Computed values

[revPBE] Fe2TiO5 (Cmc21): magnetic moment per atom = 0.0 Bohr magnetons per atom
[PBE] SnGeSe4 (I-4): minimum optical phonon frequency ω_min at the Γ point (imaginary modes negative) = 40.67 cm^-1, orientationally averaged electronic relative permittivity ε_r,∞ = 6.988, n_∞ (orientational average) = 2.643
[PBE] Al2S3 (Cc, no. 9), on the lattice of Ga2S3: calculated direct gap E_g,dir = 2.861 eV [measured: unstrained Al2S3 (α, P61): band gap = 4.1 eV (300 K)]
[revPBE] TiBiFe2O6 (R3, no. 146): magnetic moment per atom = 0.0 Bohr magnetons per atom